DFT results

Crystal	Symmetry	System	lab value	Method	Remark	Result
orthorhombic Nb2CuSi2	Immm	(010) surface, thickness t = 12.9 Å	-	DFT (r2SCAN)	-	E_surf 2.2 J/m²
triclinic ordered PtS0.8Se0.6Te0.6	P1	neutral Pt vacancy (V_Pt) (next to 2 S, 2 Se and 2 Te), 30-site supercell	-	DFT (LDA)	doubtful: the cell, or its vacuum, may be too small for this result	average DOS within approximately ±0.4 eV of the Fermi level 0.270 states/eV per atom
rhombohedral AuAg3In	R3m	Zn-on-In substitution (Zn_In), 1 out of 7	-	DFT (r2SCAN)	doubtful	substitution energy E_sub -0.2 eV
tetragonal TiRh2Al3	P4/mmm	(110) surface, thickness t = 4.2 Å	-	SOGGA	-	theoretical bandgap energy 0.0 eV
ScPtIn2	Cmcm	(001) surface, 7.6 Å film	-	DFT (r2SCAN)	-	work function Φ 4.0 eV
tetragonal Ca2Cu4Zn3Al	P-4m2	neutral Zn vacancy (V_Zn) (5-fold site), 30-site supercell	-	WC	-	average DOS within approximately ±0.4 eV of the Fermi level 0.437 states/eV per atom
trigonal Ru2NiCu5	P3m1	(11-20) surface, thickness t = 6.4 Å	-	DFT-PBEsol	-	average DOS within approximately ±0.2 eV of the Fermi level 0.915 states/eV per atom
Lu2C3N6	R-3c	Cd substituting for Lu, 1 in 8	-	DFT (r2SCAN)	-	cell spin magnetic moment 1 Bohr magnetons; maximum spin magnetic moment on a single atom 0.044 Bohr magnetons
tetragonal SrGaAlS4	P4/nbm	Sn-on-Al substitution (Sn_Al), 1 out of 4	-	hybrid DFT (HSE06)	-	theoretical width of the largest electronic gap close to EF 2.449 eV; theoretical electronic gap between occupied and empty levels 0.925 eV; cell spin magnetic moment 1 Bohr magnetons; maximum spin magnetic moment on a single atom 0.213 Bohr magnetons
orthorhombic MgRh2Si	Cmcm	(001) surface, thickness t = 14.0 Å	-	DFT (r2SCAN)	-	E_surf 2.0 J/m²
tetragonal BaPdAlSi2	I-4m2	La-on-Ba substitution (La_Ba), 1 out of 5	-	DFT (r2SCAN)	-	average DOS within approximately ±0.4 eV of the Fermi level 0.239 states/eV per atom
G-phase Ti6Ni7Al16	-	Co-on-Ni substitution (Co_Ni) (site 1 of 2), 1 out of 7	-	DFT-PBEsol	-	substitution energy E_sub 0.0 eV
cotunnite hafnia	Pnma	Gd-on-Hf substitution (Gd_Hf), dopant: Gd, 25%	undoped HfO2 (phase not stated): band gap 5.65 eV (indirect)	WC	-	theoretical width of the largest electronic gap close to EF 2.849 eV; theoretical electronic gap between occupied and empty levels 0.000 eV
tetragonal Zr5RhZn4	P4/mmm	-	-	hybrid DFT (HSE06)	doubtful: it includes the strain energy of another functional's geometry	formation enthalpy -0.4 eV/atom
chalcopyrite magnesium silicon arsenide	-	Te-on-Si substitution (Te_Si), 1 out of 8	-	r2SCAN+rVV10	-	substitution energy E_sub 2.5 eV
monoclinic NiFe2Se4	C2/m	(110) surface, thickness t = 9.9 Å	-	DFT-PBEsol	-	E_surf 0.5 J/m²